transition-state theory on rev-vdW-DF2//r2SCAN+rVV10 gives the etch step (*Si)3SiH + HF(g) + H2O(g) → (*Si)2SiHF + *SiH + H2O(g) (HF breaking the Si-Si back bond, with H2O as the proton's relay) on Si(111) with one H on each top Si atom (1.15 nm² surface cell) (remark: r2SCAN+rVV10 missed its lab check on barriers) a log10 k (k in s⁻¹) at 25 °C, starting from the adsorbed state of -20.1, a log10 k (k in s⁻¹) at 250 °C, starting from the adsorbed state of -6.9 and a log10 k (k in s⁻¹) at 600 °C, starting from the adsorbed state of 0.1.